Calculated properties

formula  symmetry  method  remark  alloy formation enthalpy from the Pmmm parent compounds ZrTiO4 and HfTiO4 [meV/atom]
HfZrTi2O8  Pmmm  HSE06  doubtful: it includes the strain energy of another functional's geometry  0.295